* lammerite (Cu3(AsO4)2): r2SCAN+U bulk modulus 100 GPa
* CsAgMoS4 (P2), (10-1) surface: r2SCAN+rVV10 surface energy 0.20 J/m^2
* Pd3S2 (R32), (10-11) surface: DFT-r2SCAN E_vac − E_F 4.90 eV
* Ba2MnAlN3 (P-1): DFT-r2SCAN cell volume per atom 17.1 Å³ per atom